{"compound": "amorphous In-Ga-Zn-O (In:Ga:Zn = 2:3:1)", "system": "In atom (bonded to 6 O; 3.03 Å from the defect) at interstitial H (charge -1; as H on metal; nearest metals In at 1.7 Å, In at 3.0 Å, Ga at 3.1 Å, Ga at 3.3 Å and Ga at 3.6 Å)", "method": "r²SCAN", "remark": "not checked against measurements; a learned potential made the glass; usually not the lowest form at this charge; without the cell's charged background, about 0.2 eV higher per unit of positive charge; with the core hole its sign may differ", "initial-state In 1s binding-energy shift (relative to its element's mean in the defect-free film) [eV]": 0.19, "initial-state In 1s binding-energy shift (relative to the same atom without the defect) [eV]": 0.04}